Calculated properties

In2SeS, atomically thin sheet, two layers, parallel, S over Se
functional: r2SCAN+rVV10
remark: doubtful
E_vac − E_VBM: 6.05 eV

indium gallium selenide (InGaSe2), atomically thin sheet, two layers, turned 180°, Se over Se
functional: HSE06+D3(BJ)
remark: doubtful
E_vac − E_VBM: 5.97 eV

Mg2Ga2S5, sheet, two layers, turned 180°, S over S
functional: r2SCAN+D3(BJ)
E_vac − E_VBM: 5.74 eV

scandium selenide (Sc2Se3), atomically thin sheet, two layers, parallel, Se over Sc
functional: HSE06+D3
E_vac − E_VBM: 6.97 eV

lead bismuth sulfide (Pb2Bi2S5), atomically thin sheet
functional: DFT-HSE06
E_vac − E_VBM: 6.56 eV

CaMgSbI, sheet, two layers, parallel, I over Ca
functional: HSEsol
E_vac − E_VBM: 5.63 eV

Po3Bi2, atomically thin sheet, two layers, turned 180°, Po over a deeper Po
functional: r2SCAN+D3(BJ)
remark: doubtful
E_vac − E_VBM: 4.79 eV

PbZnSeTe, atomically thin sheet
functional: DFT (LDA)
remark: doubtful
E_vac − E_VBM: 5.61 eV

Te2Se, sheet
functional: DFT (LDA)
remark: doubtful
E_vac − E_VBM: 5.78 eV

SnGeTe2, atomically thin sheet
functional: rSCAN
remark: doubtful
E_vac − E_VBM: 4.95 eV

SrH2S2, atomically thin sheet, two layers, turned 180°, H over S
functional: r2SCAN+rVV10
E_vac − E_VBM: 5.49 eV

Ag2BrI, atomically thin sheet
functional: rev-vdW-DF2
remark: doubtful
E_vac − E_VBM: 6.21 eV

SiS2, sheet, two layers, turned 180°, S over a deeper S
functional: MS1
E_vac − E_VBM: 6.70 eV

LaFI2, atomically thin sheet, two layers, parallel, I over I
functional: HSE06+D3
E_vac − E_VBM: 7.16 eV

MgSnSi2O6, atomically thin sheet, two layers, parallel, Sn over Si
functional: DFT-r2SCAN
remark: doubtful
E_vac − E_VBM: 3.68 eV

cadmium bromide (CdBr2), atomically thin sheet, two layers, turned 180°, Br over Br
functional: HSE06@PBE
E_vac − E_VBM: 7.97 eV

GaTeSiAs, atomically thin sheet
functional: rev-vdW-DF2
remark: doubtful
E_vac − E_VBM: 5.49 eV

Ga2TeSe, sheet, two layers, turned 180°, Se over Ga
functional: DFT-r2SCAN
remark: doubtful
E_vac − E_VBM: 5.03 eV

PbAt2, atomically thin sheet, two layers, turned 180°, At over Pb
functional: TASK
E_vac − E_VBM: 6.10 eV

LuOBr, sheet
functional: r2SCAN+D3(BJ)
E_vac − E_VBM: 7.44 eV

ZrSeHI, atomically thin sheet
functional: vdW-DF-cx
remark: doubtful
E_vac − E_VBM: 4.46 eV

GaSe, sheet, two layers, turned 180°, Se over a deeper Se
functional: r2SCAN+D3(BJ)
E_vac − E_VBM: 5.64 eV

SnAt2, atomically thin sheet, two layers, turned 180°, At over Sn
functional: r2SCAN+rVV10
E_vac − E_VBM: 5.48 eV

zinc tin oxide (ZnSnO3), atomically thin sheet
functional: HSE06+D3(BJ)
remark: doubtful
E_vac − E_VBM: 6.20 eV